{"compound": "HfTiTaPd", "space_group": "#99", "method": "r²SCAN+SOC", "N(E) within ~0.2 eV of EF [states/eV per atom]": 0.860, "average Fermi velocity [10⁵ m/s]": 3.915}
{"compound": "A15 Mo3Ir", "system": "Bi substituting for Mo, 1-in-24 replacement", "method": "HSE", "N(E) within ~0.4 eV of EF [states/eV per atom]": 0.789}
{"compound": "Zr3O2(10-11)", "space_group": "#167", "system": "6.9 Å slab", "method": "HSE", "WF [eV]": 2.8}
{"compound": "Ba2CuSi2O7", "space_group": "P-421m", "system": "Bi substituting for Si, 1 in 8", "method": "r²SCAN", "total spin magnetic moment of the cell [μ_B]": 5, "maximum local spin moment [μ_B]": 0.709}
{"compound": "YTaN2", "space_group": "R-3m", "system": "S substituting for N, 1 in 14", "method": "GGA-PBEsol", "ΔE_sub [eV]": 1.9}
{"compound": "SrIrCoB2", "space_group": "I-4m2", "method": "BEEF-vdW", "N(E) within ~0.2 eV of EF [states/eV per atom]": 0.215}
{"compound": "ordered Ba0.5Sr0.5Al2O4", "space_group": "#44", "method": "RS-DDH", "computed widest band gap in the vicinity of the Fermi level [eV]": 7.706, "computed E_LUMO − E_HOMO [eV]": 7.706}
{"compound": "SrMg5P4", "space_group": "#164", "method": "HLE16", "ε∞ (isotropic average)": 6.826, "long-wavelength index of refraction (isotropic average)": 2.613, "refractive index difference ne − no": 0.062}
{"compound": "MgMn4ZnSe6", "space_group": "Amm2", "method": "r²SCAN", "volumetric mass density [g/cm^3]": 4.518, "average nearest-neighbor distance ⟨dNN⟩ [Å]": 2.535, "a-axis lattice constant [Å]": 5.643, "lattice parameter b [Å]": 13.26, "c-axis length [Å]": 7.692, "average nearest-neighbor distance around Mn (CN = 5) [Å]": 2.674}
{"compound": "FrGaS2(100)", "space_group": "#15", "system": "10.3 Å slab", "method": "GGA-PBEsol", "surface energy [J m⁻²]": 0.2}
{"compound": "ZrSeTe", "space_group": "#8", "system": "Sb substituting for Te (site 1 of 4), 1-in-12 replacement", "method": "SG4", "N(E) within ~0.4 eV of EF [states/eV per atom]": 0.280}
{"compound": "NaBi3O4Br2(110)", "space_group": "#38", "system": "7.8 Å slab", "method": "HSE", "surface energy [J m⁻²]": 0.5}
{"compound": "HfZrAuAg", "space_group": "#99", "system": "neutral Zr on the Hf site, 32-site supercell", "method": "OFR2", "N(E) within ~0.4 eV of EF [states/eV per atom]": 0.523}
{"compound": "Cd2ZnS2Te(010)", "space_group": "#8", "system": "4.1 Å slab", "method": "HISS+SOC", "E_vac − E_VBM [eV]": 6.6}
{"compound": "hexagonal gallium(II) telluride", "space_group": "#194", "system": "Nb substituting for Ga, 1-in-16 replacement", "method": "OFR2", "remark": "doubtful: it includes the strain energy of another functional's geometry", "ΔE_sub [eV]": 2.5}
{"compound": "SrZn2In(11-20)", "space_group": "#160", "system": "8.8 Å slab", "method": "vdW-DF3-opt1", "WF [eV]": 3.7}
{"compound": "ordered Cd0.5Zn0.5O(010)", "space_group": "#33", "system": "10.3 Å slab", "method": "LDA", "remark": "doubtful: it includes the strain energy of another functional's geometry", "surface energy [J m⁻²]": 1.1}
{"compound": "Rb4Zn2PbSn", "space_group": "#38", "method": "GGA-PBEsol", "compression modulus [GPa]": 14}
{"compound": "Bi2PoSe2", "space_group": "#160", "system": "nanosheet, layer count 2", "method": "TASK", "computed E_gap [eV]": 0.6}
{"compound": "TaMn2S6", "space_group": "#12", "method": "HSE", "N(E) within ~0.4 eV of EF [states/eV per atom]": 0.255, "degree of spin polarisation around EF [%]": 60.04, "maximum local spin moment [μ_B]": 3.516}
{"compound": "ZrAu(100)", "space_group": "#129", "system": "12.3 Å slab", "method": "HSE", "N(E) within ~0.2 eV of EF [states/eV per atom]": 0.517}
{"compound": "ZrCo2Al(110)", "space_group": "#225", "system": "10.6 Å slab", "method": "LDA", "remark": "doubtful: it includes the strain energy of another functional's geometry", "surface energy [J m⁻²]": 2.2}
{"compound": "Nb5S4", "space_group": "#87", "method": "GGA-PBEsol", "lowest ω_opt(Γ) (< 0 if imaginary) [cm-1]": 144.4}
{"compound": "Sr2ScRuO6", "space_group": "#148", "system": "F substituting for O, 1-in-18 replacement", "method": "GGA-PBEsol", "remark": "not the ground state; doubtful: two programs disagree under PBEsol", "ΔE_sub [eV]": -1.3}